DFT results

Compound; Space group; System; Functional; Remark; Result
Ti2CoNi2Si10; R-3m; neutral Si monovacancy (next to 1 Co, 3 Ni and 6 Si), supercell of 45 atoms; HSE06; -; density of states within about 0.4 eV of the Fermi level 0.249 states/eV per atom
Pd8SbSe2; C2/m; -; HISS; -; density of states within about 0.4 eV of the Fermi level 0.349 states/eV per atom
Y6PSe3S2; C2/m; -; PBEsol; -; "density of states within about 0.4 eV of the Fermi level 0.370 states/eV per atom; shear modulus (Hill average) 48.59 GPa; Young's modulus (Hill average) 123.6 GPa; Poisson's ratio (Hill average) 0.272; longitudinal speed of sound in a polycrystal 5.336 km/s; transverse speed of sound in a polycrystal 2.988 km/s"
ordered Mn3Al9.5Ga0.5; Cm; -; PBEsol; -; "density of states within about 0.4 eV of the Fermi level 0.521 states/eV per atom; spin polarisation near the Fermi level 8.46 %; largest spin moment on one atom 0.866 μB"
Rh2PtAl; I-4m2; Pb substituting for Al, 1 in 8; HSE03; -; density of states within about 0.4 eV of the Fermi level 0.809 states/eV per atom
Sc2Rh4ZnAgB; I4mm; -; HSE06; -; "density of states within about 0.4 eV of the Fermi level 0.166 states/eV per atom; shear modulus (Hill average) 55.35 GPa; Young's modulus (Hill average) 149.2 GPa; highest zone-centre vibration of the computed cell 605.7 cm⁻¹; energy of mixing from Sc2Rh4Zn2B and Sc2Rh4Ag2B in the I4/mmm structure -12.19 meV/atom; Poisson's ratio (Hill average) 0.348"
TaNb2WC3; R3m; -; PBEsol; -; density of states within about 0.4 eV of the Fermi level 0.433 states/eV per atom
niobium monoxide; Pm-3m; Ag atom occupying a Nb lattice site, substitution level 1/12; PBEsol; -; density of states within about 0.4 eV of the Fermi level 0.428 states/eV per atom
Nb3AlC2N2; P3m1; neutral antisite N on the C sublattice (site 1 of 2), supercell of 32 atoms; PBEsol; -; density of states within about 0.4 eV of the Fermi level 0.460 states/eV per atom
Nb2MoVS8; Imm2; P substituting for S (site 1 of 4), 1 in 16; rVV10; -; density of states within about 0.4 eV of the Fermi level 0.657 states/eV per atom
Ba2TaNbO6; Fm-3m; -; r2SCAN; doubtful; density of states within about 0.4 eV of the Fermi level 0.313 states/eV per atom
Sc2Co2Si; C2/m; -; HSE06; -; density of states within about 0.4 eV of the Fermi level 0.578 states/eV per atom
Cu2GeTe3; Cmc21; -; r2SCAN; -; density of states within about 0.4 eV of the Fermi level 0.227 states/eV per atom
Nb3Ru; Pm-3n; neutral interstitial C, supercell of 32 atoms; r2SCAN; -; density of states within about 0.4 eV of the Fermi level 0.690 states/eV per atom
In2GaPBi2; F222; -; LAK; -; density of states within about 0.4 eV of the Fermi level 0.073 states/eV per atom
Ba3LaAu4; P4/mmm; -; PBEsol+D3(BJ); -; density of states within about 0.4 eV of the Fermi level 0.764 states/eV per atom
LaIr2GeSi; I4mm; neutral antisite Ir on the Si sublattice, supercell of 25 atoms; r2SCAN+SOC; -; density of states within about 0.4 eV of the Fermi level 0.390 states/eV per atom
Cs2Ag2CrTe4; C2/m; -; r2SCAN+rVV10; -; "density of states within about 0.4 eV of the Fermi level 0.375 states/eV per atom; spin polarisation near the Fermi level 13.89 %; largest spin moment on one atom 3.366 μB"
Pd9AgSn2; P4/mmm; neutral interstitial C, supercell of 24 atoms; optPBE-vdW; -; density of states within about 0.4 eV of the Fermi level 0.538 states/eV per atom
VPtS4; C2/m; neutral Pt monovacancy, supercell of 36 atoms; r2SCAN+D3(BJ); -; "density of states within about 0.4 eV of the Fermi level 0.248 states/eV per atom; spin polarisation near the Fermi level 50.59 %; net spin moment of the cell 6 μB; largest spin moment on one atom 1.494 μB"
TiNb4C4; I4/m; neutral Nb-on-Ti antisite, 36-atom cell; HSE06; -; density of states within about 0.4 eV of the Fermi level 0.331 states/eV per atom
Sc2AsTe; R-3m; Br atom occupying a Te lattice site, substitution level 1/7; PBEsol; -; density of states within about 0.4 eV of the Fermi level 0.464 states/eV per atom
Ta2MoRh9; P4/mmm; -; BEEF-vdW; -; density of states within about 0.4 eV of the Fermi level 0.667 states/eV per atom
MoRu2; P3m1; Mn atom occupying a Mo lattice site (site 2 of 4), 8.33% Mn doping; PBEsol; -; density of states within about 0.4 eV of the Fermi level 0.920 states/eV per atom
CoNiSi4; Pmmn; neutral interstitial C, supercell of 24 atoms; AM05; -; density of states within about 0.4 eV of the Fermi level 0.232 states/eV per atom
CaNi4O8; R-3m; Ag atom occupying a Ni lattice site (site 1 of 2), substitution level 1/8; BEEF-vdW; -; "density of states within about 0.4 eV of the Fermi level 0.495 states/eV per atom; spin polarisation near the Fermi level 34.56 %; net spin moment of the cell 2.897 μB; largest spin moment on one atom 1.149 μB"
Ta4CrMo5C4N6; P3m1; closely spaced impurity pair; OFR2; -; "density of states within about 0.4 eV of the Fermi level 0.207 states/eV per atom; spin polarisation near the Fermi level 17.58 %; net spin moment of the cell 2.15 μB; largest spin moment on one atom 2.016 μB"
Zr4NbC2N3; R3m; Sn atom occupying a Zr lattice site (site 2 of 4), 6.25% Sn doping; r2SCAN; doubtful: the cells may differ in a second way, such as a distortion that only some of them made, so their differences needn't come from the stated change; density of states within about 0.4 eV of the Fermi level 0.251 states/eV per atom
Nb2Mn3Pd; P63/mmc; Li atom occupying a Pd lattice site, substitution level 1/6; HSE06; doubtful: the average over energy may be far from the value at the Fermi level itself, and can even change the other way; density of states within about 0.4 eV of the Fermi level 0.625 states/eV per atom
CuIn2Sn2; C2/c; -; PBEsol; -; density of states within about 0.4 eV of the Fermi level 0.427 states/eV per atom
Zr5SnSb2; C2/c; Zn substituting for Sn, 1 in 4; r2SCAN+SOC; -; density of states within about 0.4 eV of the Fermi level 0.686 states/eV per atom
ZrTaV4; F-43m; -; r2SCAN-L; -; density of states within about 0.4 eV of the Fermi level 1.708 states/eV per atom